Computed values

When alpha-quartz SiO2 (space group P3_221, No. 154) (uniaxial [1-100] strain of +3%) is calculated with PBEsol, the mean transverse strain is -0.314 %.
When In2GaAlO6 (space group R3) (-1% uniaxial strain along [0001]) is calculated with PBEsol, the mean transverse strain is 0.199 %.
We ran PBEsol on rhombohedral ordered Hf0.2Zr0.4Ti0.4N (space group R-3m, No. 166) (uniaxial [0001] strain of +2%) and found that its mean transverse strain is -0.566 %.
We ran PBEsol on hexagonal Ni6BSi2 (space group P-62m, No. 189) (uniaxial [0001] strain of -1.6%) and found that its mean transverse strain is 0.628 %.